Computed values

compound  space group  case  functional  result  experimental value
Cr2FeCoO6  R3  -  PBEsol  lattice parameter along the a axis 4.898 angstrom; c 13.46 angstrom; crystallographic density D$_x$ 5.607 g/cc; avg. NN distance r$_{NN}$ 1.917 angstrom; mean interatomic distance between chromium and its 6 nearest neighbouring atoms 1.946 angstrom  -
α-Cr$_2$O$_3$  -  -  r2SCAN  lattice parameter along the a axis 4.955 angstrom; c 13.66 angstrom  a = 4.954, c = 13.584 Å (hexagonal)
ordered Cd$_{0.5}$Hg$_{0.5}$Se$_{0.5}$Te$_{0.5}$  P3m1, #156  -  PBE  lattice parameter along the a axis 4.545 angstrom; c 7.446 angstrom; crystallographic density D$_x$ 6.478 g/cc; avg. NN distance r$_{NN}$ 2.750 angstrom; closest atom–atom distance 2.716 angstrom  -
Bi1 Cl2 F2 Na1  P4mm, #99  Se atom occupying a Cl lattice site ($\mathrm{Se_{Cl}}$) (next to 4 Bi, 4 Cl, 4 F and 1 Na), substitution level 1/8  PBE  lattice parameter along the a axis 4.016 angstrom; c 6.913 angstrom; average distance from the impurity site to the 13 nearest atoms 3.152 angstrom; relative change in volume per atom 1.365 %  -